| Compound | Symmetry | Case | Functional | Remark | Result |
|---|---|---|---|---|---|
| Rh(acac)(CO)2* → Rh(CH3C(O)CHC(CH2)O)(CO)2* + H* on Rh(211) with an B precoverage of 11.2 per nm² | - | 1.78 nm² cell, acac: acetylacetonate | harmonic transition-state theory on optB88-vdW//rev-vdW-DF2 | the same calculation in rev-vdW-DF2 missed its lab check on clean surfaces' barriers; the surface itself rearranges; may be too fast, as any rise to the separated fragments isn't counted | log₁₀ of the forward rate constant kf (s⁻¹) at 200 °C 6.7; log₁₀ of the forward rate constant kf (s⁻¹) at 300 °C 7.7; log₁₀ of the forward rate constant kf (s⁻¹) at 400 °C 8.4 |
| amorphous multicomponent oxide with In, Ga and Zn cations in a mole ratio of 1:2:1 | - | O atom (neighbours In at 2.14 Å (which has 5 O), In at 2.17 Å (6 O), Zn at 2.18 Å (5 O), In at 2.19 Å (6 O); 2.9 Å from the defect) at an O vacancy holding one H (charge +1; as H on metal; the missing O was bonded to 1 In and 2 Ga; nearest metals Ga at 1.7 Å, In at 2.7 Å, Ga at 2.9 Å, Ga at 3.0 Å and Zn at 3.1 Å) | HSE06 on r2SCAN geometries | such values missed their lab check; a learned potential made the glass | nuclear quadrupole coupling constant C_Q of ¹⁷O -3.51 MHz; ηQ 0.89 |
| initially bare Mo(110), then modified (added N: 3.6 per nm²) | - | recoil ejection of N from the surface, kick along the outward normal to the N atom, which has 3 N-Mo bonds to the surface and is outermost, 0.84 nm² cell at 0 K | r2SCAN molecular dynamics | this method missed its lab check on differences between elements' cohesive energies; from the kinematics of one elastic head-on hit from behind, so not a sputtering threshold | lowest helium-ion bombardment energy capable of producing the threshold recoil 10.3 eV; lowest neon-ion bombardment energy capable of producing the threshold recoil 7.34 eV; lowest argon-ion bombardment energy capable of producing the threshold recoil 9.24 eV; lowest krypton-ion bombardment energy capable of producing the threshold recoil 14.5 eV; lowest xenon-ion bombardment energy capable of producing the threshold recoil 20.4 eV; electron beam energy at the knock-on threshold 43.5 keV |
| a bilayer of MoSSe (S-Mo-Se from the bottom) on MoSSe (Se-Mo-S from the bottom) sliding from AbA BcB to AbA CaC stacking | - | under a vertical pressure of 2 GPa, sites lettered from the bottom, anions in capitals | r2SCAN+rVV10 | not checked against measurements | maximum shear stress along the interlayer sliding path 815 MPa; 2D stiffness coefficient C11 of a single layer 132.2 N/m; 2D stiffness coefficient C12 of a single layer 31.5 N/m |
| an O vacancy near the interface of Hf0.5Zr0.5O2/SiO2 on Si(001) | - | 4.6 Å into the amorphous Hf0.5Zr0.5O2 from interface 2, the first interface of SiO2 with Hf0.5Zr0.5O2, at a site bonded to 2 Hf + 1 Zr, Fermi level at the VBM of Si, against O2 molecules | r²SCAN | one site in one model; a nearby site is lower; a lower state of another sort isn't counted; not checked against measurements | formation energy of the defect with charge q = 0 6.25 eV |
| Al3Ni2 | P-3m1 | vacancy-mediated migration of vanadium, occupying the Ni lattice site, associated with a missing Ni atom | r²SCAN | this method missed its lab check; an upper bound | Q at fixed vacancy concentration 1.84 eV |
| zinc-doped ZrO2 in the polar Pca2_1 phase, Zn on 3.12% of cation sites with compensating V_O on 1.56% of O sites | - | epitaxially strained to the (001) plane of the polar phase at +2% biaxial strain, in its own lowest-energy orientation, single Zr31ZnO63 SQS | r2SCAN+rVV10 | not checked against measurements | energy relative to the polar o-phase (Pca2_1) film -13.5 meV per formula unit |
| N on O's site near the interface of amorphous Al2O3 on amorphous InGaZn4O7 | - | 2.3 Å into the amorphous Al2O3 from interface 1, at a site bonded to 4 Al | r²SCAN | one site in one model; a metastable level in HSE06; the glass itself may hold the carrier; includes a wider rearrangement of the stack; not converged with the cell's size; the same calculation in HSE06 missed its lab check | (+4/+3) charge transition level above the a-InGaZn4O7 VBM 0.98 eV |
| α-cristobalite SiO2(101) with 4.9 single silanols per nm² | - | band of the bend of OH bonded to Si (mixed with the motion of the slab's own bonds; Si-O stretch of OH bonded to Si; the lower in wavenumber of 2 such; 2 modes per cell) at the reacting site before the step O-HfCl3* + N2H4 → O-HfCl2(NHNH2)* + HCl (earlier: HfCl4 binds at O-H and loses Cl as HCl), 1.6 nm² cell | GGA-PBEsol | not checked against measurements; less sure, as it couples to atoms that were held | infrared band strength per cell for out-of-plane polarisation 110 km/mol |
| bare TiC(100) | - | ordered monolayer of the thiol C4H10S (R-SH → RS* + ½ H2, R = butyl) | r2SCAN+rVV10 on rev-vdW-DF2 geometries | this kind of calculation missed its lab check | optimal packing density among 3.57, 4.29 and 5.36 (lowest energy per molecule) 3.57 molecules/nm² |
| the product complex of the gas-phase abstraction Ru(C2H5)Cp(CO)2 + O → Ru(C2H4)Cp(CO)2 + OH | - | triplet | ωB97X-D3(BJ) | - | entropy relative to the separated reactants at 298 K and 1 bar -106.5 J/(mol K); ruthenium–oxygen interatomic distance for the additional bond joining the reactants 2.02 angstrom; MBO(Ru–O) for the additional bond between reactants 1 and 2 0.76; q_Hirshfeld (first reactant fragment) 0.43 e; net spin population on the first reactant fragment 1.92 |
| Re monomer on Au(111) | - | - | transition-state theory on PBEsol with r2SCAN+rVV10's prefactor | the same calculation in r2SCAN+rVV10 missed its lab check on barriers; only a scale, as the barrier is under 3 kT | adatom hop rate per path along the easy diffusion direction at 250 °C 1.8e+11 s⁻¹; adatom hop rate per path along the easy diffusion direction at 400 °C 3e+11 s⁻¹ |
| orthorhombic Hf0.5Zr0.5O2 sandwiched between two TiN(111) electrodes with 5.6 extra O/nm² | - | N on O's site (4.0 Å into the orthorhombic Hf0.5Zr0.5O2 from the electrode's outer plane that the polarization points towards; nearest its centre are N at 0.0 Å, Hf at 2.0 Å and Zr at 2.1 Å) in a stack | PBEsol on r2SCAN geometries | atoms' shifts narrowly missed their lab check; one small model of the interface; the oxide has a head-to-head domain wall | defect-induced O 1s BE shift in the initial-state approximation (one atom, 3.4 Å from the defect center) -0.04 eV; defect-induced O 1s BE shift in the initial-state approximation (one atom, 3.5 Å from the defect center) -0.13 eV; defect-induced O 1s BE shift in the initial-state approximation (one atom, 3.6 Å from the defect center) -0.15 eV |
| cubic Y2O3 | Ia-3 | (V_O + Si_Y) complex, charge 0, spin 1/2, on the Y site with 6 O at a mean 2.28 Å, about C1 symmetry, nucleus: O with 3 Y at 2.17 to 2.20 Å, 3.36 Å from the atom with the most spin | PBEsol on HSE06 geometries | this charge is never the stable one | ¹⁷O Fermi contact term -5.24 MHz; anisotropic part b of the ¹⁷O hyperfine interaction (A∥ = a_iso + 2b) -1.36 MHz; ¹⁷O CQ 0.65 MHz; Voronoi atomic spin population ρ 0.020 electrons |
| near-interface P–H complex (P on the Si site) in Si4O5N2/Si(001) | - | 7.7 Å deep in Si, measured from interface 1 | r²SCAN | one site in one model; not checked against measurements | energy of the passivation reaction with respect to free H2 molecules, for a Fermi level at the center of the Si bandgap (negative values exothermic) 1.02 eV |
| Ti5Si3 | P6_3/mcm | vacancy-mediated migration of Be, occupying the Ti lattice site, associated with a missing Ti atom | PBEsol on r2SCAN geometries | the same calculation in r2SCAN missed its lab check; an upper bound | Q at fixed vacancy concentration 2.39 eV |